Simulation summary

Q: What does ωB97X-D3(BJ) give for the transition state of the gas-phase reaction HfI4 + SiF(OSiH3)3 → HfFI3 + SiI(OSiH3)3 (singlet path; second reactant: a molecular model of a fluoride; surface modeled: silica) (remark: another of the model's groups binds in the highest saddle, which may lie too low)?
A: The forming Si–I bond length is 2.73 Å and the Mayer bond order of the developing silicon–iodine bond is 0.60.

Q: What does transition-state theory on optB88-vdW//r2SCAN+rVV10 give for the reaction O-H* + Ru(tmm)(CO)3 → O-Ru(CO)3(tmm·H)* (Ru(tmm)(CO)3 = tricarbonyl(trimethylenemethane)ruthenium) at a full inhibitor layer of 3-hexyne (bound by hexyne + H* → C6H11*; 2.7 per nm²), less one molecule per cell, on amorphous MoO3 with 4.1 OH per nm² (a model of molybdenum's native oxide) (1.46 nm² cell, gas at 10 Pa) (remark: not checked against measurements; a surface atom is drawn up, over an unknown barrier; an unconfirmed saddle; one patch of a glass that a learned potential made; with estimated vibrations)?
A: The Arrhenius activation energy Ea with the adsorbed state as initial state, T = 250 °C is 1.66 eV, the common logarithm of the forward reaction rate coefficient (per second, from the adsorbed state) at 250 °C is -3.3, the log10 of the backward rate constant (s⁻¹) at 250 °C is 1.3 and the log10 of the forward rate per site in s⁻¹ at 250 °C, ignoring the reverse reaction is -7.6.

Q: What does r²SCAN give for missing O atom near the interface of amorphous HfO2 with amorphous InGaZnO4 (2.0 Å into the amorphous InGaZnO4 from interface 2, total charge +2, reaction: H in the O vacancy + H on a nearby anion → the vacancy + H2) (remark: one path at one site in one model; an end point may not be fully relaxed; a higher saddle may be missing; the path dips below its start; not checked against measurements)?
A: The Ea (forward) is 1.36 eV.

Task: estimate the TASK result for an O vacancy with added NH near the interface of amorphous HfO2 on amorphous InGaZn4O7 (0.6 Å into the amorphous InGaZn4O7 from interface 1) (remark: one site in one model; a metastable level in HSE06; the glass itself may hold the carrier; the passivant doesn't stay bonded at the defect; includes a wider rearrangement of the stack; the same calculation in HSE06 missed its lab check).
Answer: trap energy ET − EV for the +4/+3 transition, with respect to the a-InGaZn4O7 valence band 0.08 eV

Task: estimate the r2SCAN ΔSCF on r2SCAN+rVV10 geometries result for an N atom (in C4H12NSi; bonded to 2 C and Si, and to Ir of the surface) of reacted SiMe3(NMe2) (split into C4H12NSi (on Ir and O) and CH3 (on O)) on Ir(111), with a quarter layer of O in fcc hollows (2×2) (coverage 0.98 per nm²) (remark: not checked against measurements; other products may be lower).
Answer: N 1s core-level shift vs. N bound to 2 C and Si in gas-phase DMATMS after adding the work function of the adsorbate-free surface 1.23 eV, N 1s core-level shift in the initial-state approximation, referenced to N bonded to 2 C and Si in gaseous Me3SiNMe2 and vacuum-aligned by adding the adsorbate-free surface's work function 3.86 eV and final-state contribution to the N 1s core-level shift relative to N bonded to 2 C and Si in gas-phase SiMe3(NMe2) (work function of the adsorbate-free surface added) -2.63 eV

Task: estimate the r2SCAN+rVV10 result for the reaction HfCp(OMe)3 → Hf(C5H5)(OMe)2* + OMe* (HfCp(OMe)3 = (cyclopentadienyl)trimethoxohafnium) at a full inhibitor layer of acetic acid (bound by AcOH → C2H3O2* + ½ H2; 7.6 per nm²), less one molecule per cell, on clean Ru(0001) surface (1.57 nm² supercell) (remark: an unconfirmed saddle; the inhibitors move aside, over an unknown barrier).
Answer: d(Hf–O) of the reacting pair at the TS 3.02 Å and d(O–Ru) of the reacting pair at the TS 3.28 Å

Task: estimate the rev-vdW-DF2 result for Al adatom on free-standing 1H-TaS2 monolayer with a Ta monovacancy (remark: not checked against measurements; leaving the opening costs more).
Answer: trans-sheet penetration energy barrier measured from the as-landed position 0.03 eV and energy barrier for passing through the monolayer from its lowest-energy site 0.06 eV

Q: What does transition-state theory on rev-vdW-DF2//r2SCAN+rVV10 (no better than guessing on published processes) give for the initial uptake of tricarbonyl(cycloheptatriene)molybdenum after the inhibitor bis(dimethylamino)dimethylsilane (100 Pa; a layer with a one-molecule gap in each cell wherever it stays) on bare Mo(110) versus amorphous SiO2 with 4.1 OH per nm² (precursor at 10 Pa) (remark: this method missed its lab check on sticking probabilities; first steps on ideal surfaces, not a film's selectivity; one patch of a glass that a learned potential made; the limits are for a further step that takes 1 s or no time; the slab has a lower form; this approach missed its lab check on selectivity; uptake on Mo(110) may be too high; uptake on SiO2 is rough)?
A: The lower limit of log10 of the uptake-rate ratio Mo(110)/SiO2 at 150 °C is 15.7, the lower limit of log10 of the uptake-rate ratio Mo(110)/SiO2 at 250 °C is 13.7, the upper estimate of log10 of the uptake rate on Mo(110) relative to SiO2 at 150 °C is 19.5 and the upper estimate of log10 of the uptake rate on Mo(110) relative to SiO2 at 250 °C is 17.7.